{"compound": "Mg2SnSiAs4", "space_group": "I-4", "method": "HSE06 with spin-orbit coupling", "minimum direct gap minus fundamental gap from HSE06 with spin-orbit coupling [eV]": 0.00, "SOC-induced band gap narrowing (HSE06) [eV]": 0.08}
{"compound": "TmMn6Ga2Sn4", "space_group": "P6/mmm", "method": "r²SCAN", "mass density [g/cc]": 7.90, "E_hull (compound itself excluded from the hull) [meV atom⁻¹]": 7, "DOS at E_F [per eV per atom]": 0.60}
{"compound": "Be2PN3", "space_group": "Cmc21", "method": "r²SCAN+rVV10", "formation enthalpy [eV/atom]": -1.23}
{"compound": "NaBaCoH6", "space_group": "F-43m", "method": "r²SCAN", "formation enthalpy [eV/atom]": -0.45}
{"compound": "Co3Sn2S2(0001) surface", "space_group": "R-3m", "method": "r²SCAN", "E_vac − E_F [eV]": 4.93}
{"compound": "pyrochlore Gd2Ru2O7", "method": "r²SCAN", "bulk modulus K [GPa]": 206}
{"compound": "BaSrNBr", "space_group": "R3m", "method": "HSE", "computed smallest valence-to-conduction band separation at the same k-point [eV]": 2.51, "computed band gap including spin-orbit coupling [eV]": 2.49}
{"compound": "Ni18MnO20", "space_group": "I4/mmm", "method": "r²SCAN+U", "volume [Å³/atom]": 9.3}